Q: What does HISS give for neutral v_Al (site 1 of 2) in orthorhombic Al2Ta (No. 62) (cell size N_atoms = 24)?
A: The DOS within ~0.4 eV of EF is 0.262 states/eV per atom.

Q: What does DFT-r2SCAN give for neutral v_Ta (site 1 of 3) in orthorhombic Nb7Ta5 (No. 65) (cell size N_atoms = 24)?
A: The DOS within ~0.4 eV of EF is 1.298 states/eV per atom.

Task: estimate the DFT-HSE06 result for neutral N_i in tetragonal CuNi5Te8 (No. 119) (cell size N_atoms = 28).
Answer: DOS within ~0.4 eV of EF 0.419 states/eV per atom

Task: estimate the HISS result for Ti3C2Si (P63/mmc).
Answer: DOS within ~0.4 eV of EF 0.242 states/eV per atom

Q: What does OFR2 give for Ag_Mg in cubic InMgRh2 (No. 225) (doped with 12.5% silver)?
A: The DOS within ~0.4 eV of EF is 0.410 states/eV per atom.

Task: estimate the HSEsol result for Zn substituting for In (next to 3 S and 3 Se) in In4Se3S2 (C2/m) (1 in 12).
Answer: DOS within ~0.4 eV of EF 0.179 states/eV per atom

Task: estimate the DFT-PBEsol result for Mn_Cu in monoclinic AgCo9Cu2 (No. 12) (substituted fraction x = 1/8).
Answer: DOS within ~0.4 eV of EF 1.205 states/eV per atom, spin polarisation in the vicinity of the Fermi level -67.75 %, total magnetization of the cell 62.7 μB and largest single-site spin moment (m_max) 2.435 μB

Q: What does DFT-HSE06 give for monoclinic Al5Mo (No. 15)?
A: The DOS within ~0.4 eV of EF is 0.220 states/eV per atom.

Q: What does optB88-vdW give for tetragonal CSi7 (No. 115)?
A: The DOS within ~0.4 eV of EF is 0.051 states/eV per atom.

Task: estimate the DFT-r2SCAN result for tetragonal ordered Pd5Zn0.25Cd0.75 (No. 139).
Answer: DOS within ~0.4 eV of EF 1.169 states/eV per atom and mixing energy relative to Pd5Zn and Pd5Cd in the P4/mmm structure 10.93 meV per atom

Q: What does DFT-PBEsol give for tetragonal AgBi4Pd8Y3 (No. 139)?
A: The DOS within ~0.4 eV of EF is 0.452 states/eV per atom and the mixing energy relative to YPd2Bi and AgPd2Bi in the P4/mmm structure is 4.019 meV per atom.

Task: estimate the r2SCAN+D3(BJ) result for Sn_Pd in trigonal HfPd2Te6 (No. 164) (substituted fraction x = 1/8).
Answer: DOS within ~0.4 eV of EF 0.404 states/eV per atom